[MACE-MPA-0+D3(BJ) (machine-learned potential)] InGaN2 (R3m, no. 160), substitutional lead on the gallium site, 1 in every 7 substituted: substitution energy E_sub = 2.47 eV
[LDA] gallium(II) sulfide (GaS), substitutional tellurium on the sulfur site in a sheet, 1 in every 18 substituted (remark: doubtful: it includes the strain energy of another functional's geometry): substitution energy E_sub = 1.10 eV
[PBE] SiGe (Pnma), Sb substituting for Ge, 1 in 16 (remark: doubtful): substitution energy E_sub = 0.86 eV
[PBE] VFeB2 (Amm2), Al substituting for Fe, 1 in 7: substitution energy E_sub = 0.81 eV
[PBEsol] nickel antimony sulfide (NiSbS) (P2_13, no. 198), substitutional selenium on the sulfur site, 1 in every 8 substituted: substitution energy E_sub = 0.24 eV
[rSCAN] Ga5AlP6 (C222, no. 21), substitutional carbon on the phosphorus site (next to 4 Ga), 1 in every 12 substituted (remark: doubtful: it includes the strain energy of another functional's geometry): substitution energy E_sub = 3.14 eV
[r2SCAN] TiAu4 (C2/m, no. 12), substitutional molybdenum on the titanium site, 1 in every 6 substituted (remark: doubtful: it includes the strain energy of another functional's geometry): substitution energy E_sub = 2.72 eV
[PET-OMAD-S (machine-learned potential)] TiNb2Mo4 (Cm, no. 8), substitutional hafnium on the niobium site (14-fold site), 1 in every 8 substituted: substitution energy E_sub = 0.31 eV
[MACE-MPA-0 (machine-learned potential)] bcc tantalum, substitutional zirconium atom, 1 in every 32 substituted: substitution energy E_sub = 0.54 eV
[PBEsol] InCu7O4 (P2/m), F substituting for O (4-fold site), 1 in 8: substitution energy E_sub = -0.16 eV
[PET-OMat-S (machine-learned potential)] ScInGa2O6 (P-3m1), Zn substituting for Ga, 1 in 6: substitution energy E_sub = 2.36 eV
[SevenNet-0 (machine-learned potential)] wurtzite indium nitride, substitutional cadmium on the indium site, 1 in every 18 substituted: substitution energy E_sub = 1.36 eV
[revPBE+D3(BJ)] CaMgF4 (Cmmm, no. 65), substitutional lithium on the magnesium site, 1 in every 4 substituted (remark: doubtful: it includes the strain energy of another functional's geometry): substitution energy E_sub = 5.20 eV
[r2SCAN] Cd4SSeTe2 (R3m), Al substituting for Cd (next to 3 Se and 1 Te), 1 in 16: substitution energy E_sub = 0.63 eV
[PET-OMAD-S (machine-learned potential)] Ta3WMo3 (R3m, no. 160), substitutional titanium on the tantalum site (site 3 of 3), biaxial ε∥ = -2.25% on (0001), doping level 1/12: substitution energy E_sub = -0.05 eV
[PBE] TiCrC2 (R-3m), N substituting for C, 1 in 14 (remark: doubtful): substitution energy E_sub = -1.54 eV
[PW91] Li6Cl5Br (P2/m), Te substituting for Cl (site 2 of 3), 1 in 10 (remark: doubtful: it includes the strain energy of another functional's geometry): substitution energy E_sub = 3.95 eV
[LDA] TiMoN2 (P3m1), In substituting for Mo (site 2 of 2), 1 in 8 (remark: doubtful: it includes the strain energy of another functional's geometry): substitution energy E_sub = 3.88 eV
[PBE] MgZnSn4O10 (Amm2), Sb substituting for Sn (site 1 of 2), 1 in 12 (remark: doubtful): substitution energy E_sub = 1.25 eV
[LDA] Ti3InN4 (Pm-3m, no. 221), substitutional oxygen on the nitrogen site (next to 6 Ti), 1 in every 16 substituted (remark: doubtful: it includes the strain energy of another functional's geometry): substitution energy E_sub = -1.96 eV
[vdW-DF2] ScAl5N6 (R3), O substituting for N (site 4 of 4), 1 in 12 (remark: doubtful: it includes the strain energy of another functional's geometry): substitution energy E_sub = -0.03 eV
[MACE-MPA-0 (machine-learned potential)] InAlP2 (P-4m2), Cd substituting for Al, 1 in 8: substitution energy E_sub = 1.16 eV
[r2SCAN] PbSi11 (P3m1), Al substituting for Si (site 5 of 11), 1 in 44: substitution energy E_sub = 0.34 eV
[PBEsol] AlIn3P4 (P-43m, no. 215), substitutional silicon on the aluminum site, 1 in every 4 substituted: substitution energy E_sub = 1.83 eV